* gaseous O2: PBE0-D3(BJ) O-O distance 1.19 Å